Within rev-vdW-DF2//r2SCAN+rVV10, the etch step Cl2(g) → Cl (on a further Si) + Cl (on the site's own Si and its neighbour Si), with the surface's Si-Si parted (the first reaction of Cl2 near the Si-H end group's bond of (*Si)2(*SiH)SiH) on Si(100)-(2×1), with one H on each dimer atom (1.18 nm² cell) (remark: r2SCAN+rVV10 missed its lab check on barriers; another bond may react more easily) is found to have an activation energy from the adsorbed state of 0.27 eV, a saddle-point energy relative to the separated reactants of -0.02 eV, a reverse barrier of 1.52 eV and a largest cumulative energy rise between any state and a later one on the reaction pathway of 0.27 eV.

The etch step HCl(g) → Cl (on 3 Cu) + H (on 3 Cu) (HCl breaking its H-Cl bond) on clean Cu(111) surface (surface area of 0.88 nm² per cell) was studied in r2SCAN+rVV10 (remark: not checked against measurements), where its activation energy from the adsorbed state equals 0.14 eV, its saddle-point energy relative to the separated reactants equals -0.10 eV, its reverse barrier equals 1.55 eV and its largest cumulative energy rise between any state and a later one on the reaction pathway equals 0.14 eV.

Within ωB97M-V//r2SCAN+rVV10, the reaction O-Hf(NEtMe)3* + MeNH2 → O-Hf(NHMe)(NEtMe)2* + HNEtMe (co-reactant's ligand exchange; following O-H* + Hf(NEtMe)4 → O-Hf(NEtMe)3* + HNEtMe; the grafted Hf is bonded to one O and one OH of the surface) on silanol-terminated SiO<sub>2</sub>(101) in the α-cristobalite structure, α<sub>OH</sub> = 4.9 OH/nm² (single silanols only) (A = 1.63 nm² per surface cell) (remark: r2SCAN+rVV10 missed its lab check on barriers; a barrierless path may exist; a lower path may exist) is found to have an activation energy from the adsorbed state of 1.16 eV and a ΔE<sub>TS</sub> with reactants at infinite separation as reference of 0.42 eV.

Within optB88-vdW//r2SCAN+rVV10, the reaction O-H* + Hf(MeCp)2Me(OMe) → O-Hf(MeCp)2Me* + MeOH (Hf(MeCp)2Me(OMe) = methoxo(methyl)bis(methylcyclopentadienyl)hafnium) on amorphous Al2O3 with 7.2 OH per nm² (2.22 nm² cell) (remark: r2SCAN+rVV10 missed its lab check on barriers; a lower path may exist; includes a rearrangement of the surface; one patch of a glass that a learned potential made; the slab has a lower form) is found to have an activation barrier from the adsorbed state of 0.65 eV.

The reaction P (adatom) + Si (top layer) → P (top layer) + Si (adatom) (an adatom's exchange into the top layer) on Si<sub>0.5</sub>Ge<sub>0.5</sub> (001) 2x1, clean, fully strained to Si, in-plane strain −2.0% (A = 2.36 nm² per surface cell) was studied in rev-vdW-DF2//r2SCAN+rVV10 (remark: not checked against measurements; one random arrangement of the alloy), where its activation energy equals 0.86 eV, its reverse barrier equals 0.86 eV and its max(E<sub>j</sub> − E<sub>i</sub>) over all states i and later states j of the reaction path equals 0.86 eV.

The reaction BuSH → SBu* + H* (by S-H scission; BuSH = butanethiol) on aminated monoclinic HfO2(001), with 3.8 bridging NH2 and 3.8 bridging OH per nm² (1.06 nm² cell) was studied in rev-vdW-DF2//r2SCAN+rVV10 (remark: r2SCAN+rVV10 missed its lab check on barriers; the slab has a lower form), where its activation barrier from the adsorbed state equals 0.29 eV and its ΔE‡ relative to the separated reactants equals -0.41 eV.

Within ωB97M-V//r2SCAN+rVV10 with a CCSD(T) cluster correction, the reaction N-H* + InMe3 → N-InMe2* + CH4 (first ligand exchange) on β-Si<sub>3</sub>N<sub>4</sub>(0001) with mixed NH<sub>2</sub> (6.0 per nm²) and NH (6.0 per nm²) termination (A = 1.50 nm² per surface cell) (remark: r2SCAN+rVV10 missed its lab check on barriers) is found to have an activation energy from the adsorbed state of 1.54 eV, a ΔE<sub>TS</sub> with reactants at infinite separation as reference of 0.44 eV and a backward barrier from the adsorbed products of 1.49 eV.

The reaction O-H* + RuO4 → O-RuO3(OH)* on 4H-SiC(0001), with one OH on each top Si atom (0.98 nm² cell) was studied in optB88-vdW//r2SCAN+rVV10 (remark: r2SCAN+rVV10 missed its lab check on barriers; a higher saddle may lie on the way; an electron probably moves on adsorption; on the hexagonally stacked one of this polytype's two terraces; the path was followed in a higher electronic state), where its activation barrier from the adsorbed state equals 1.42 eV.

Within RPBE//r2SCAN+rVV10, the reaction P (second layer) + Si (top layer) → P (top layer) + Si (second layer) (direct exchange between the top two layers; the two bonded atoms swap places directly, with no adatom or vacancy to help) on adsorbate-free Si(001)-(2×1) (A = 2.36 nm² per surface cell) (remark: not checked against measurements; a bare dimer is flat rather than buckled in some state; its electronic state is in doubt) is found to have an activation energy of 1.29 eV.

The reaction Et* + H* → C2H6 (ligand's removal by adsorbed hydrogen; following C2H6 → Et* + H*) on Ru(0001) clean surface (A = 1.01 nm² per surface cell) was studied in RPBE//r2SCAN+rVV10 (remark: not checked against measurements), where its activation energy equals 0.76 eV and its backward barrier from the adsorbed products equals 0.83 eV.

The reaction SiMe3(OMe) → SiMe3* + OMe* (SiMe3(OMe) = methoxytrimethylsilane) on clean W(110) surface (A = 1.13 nm² per cell) was studied in optB88-vdW//r2SCAN+rVV10 (remark: r2SCAN+rVV10 missed its lab check on barriers), where its activation barrier from the adsorbed state equals 0.62 eV and its ΔE‡ relative to the separated reactants equals -0.26 eV.

The reaction H* + H* → H2(g) (recombinative desorption) at two bonded surface atoms (Ge-H and Ge-H) on H-covered Ge(110) (A = 1.36 nm² per surface cell) was studied in RPBE//r2SCAN+rVV10 (remark: r2SCAN+rVV10 missed its lab check on barriers), where its activation energy equals 2.18 eV and its backward barrier from the adsorbed products equals 1.31 eV.